{"formula": "polar orthorhombic HfO2", "sg": "Pca2_1", "case": "(V_O–V_O) defect complex, charge +1, spin 1/2, on the O site with 3 Hf at a mean 2.10 Å and the O site with 4 Hf at a mean 2.18 Å, about C1 symmetry, nucleus: Hf with 6 O at 2.10 to 2.21 Å, with the most spin", "xc": "HSE06", "remark": "hardly checked against measurements for such a metal; the electron may be partly the host's own; the orbital term is left out, and may be large; the isotropic part lacks core polarization", "isotropic ¹⁷⁷Hf hyperfine coupling a [MHz]": 166, "axial ¹⁷⁷Hf hyperfine coupling b (A∥ = a + 2b) [MHz]": 11.7}